Calculated properties

1. merenskyite (palladium ditelluride), (11-20) surface, 8.1-Å-thick slab: GGA-PBEsol mean nearest-neighbour distance 2.645 Å, slab thickness between the outermost nuclei 6.173 Å, minimum atomic pair distance r_min 2.638 Å
2. ferroelectric sodium nitrite, neutral N-site vacancy (V_N), 32-atom cell, chemical potentials of the pure elements: r²SCAN E_f 1.45 eV